Calculated properties

With transition-state theory on rev-vdW-DF2//r²SCAN+rVV10 (no better than guessing on published processes), we obtain for the initial uptake of HfCl4 after the inhibitor 3-hexyne (100 Pa; a full layer wherever it stays) on bare C54-TiSi2(001) versus amorphous SiO2 with 4.1 OH per nm² (precursor at 10 Pa) (remark: this method missed its lab check on sticking probabilities; first steps on ideal surfaces, not a film's selectivity; one patch of a glass that a learned potential made; the limits are for a further step that takes 1 s or no time; the slab has a lower form; this approach missed its lab check on selectivity; uptake on TiSi2(001) is rough) a lower limit of lg(r_TiSi2(001)/r_SiO2) at 150 °C of -27.4, a lower limit of lg(r_TiSi2(001)/r_SiO2) at 250 °C of -25.2, a lower limit of lg(r_TiSi2(001)/r_SiO2) at 350 °C of -23.3, a log10(r_TiSi2(001)/r_SiO2) upper bound (150 °C) of -16.7, a log10(r_TiSi2(001)/r_SiO2) upper bound (250 °C) of -14.0 and a log10(r_TiSi2(001)/r_SiO2) upper bound (350 °C) of -11.9.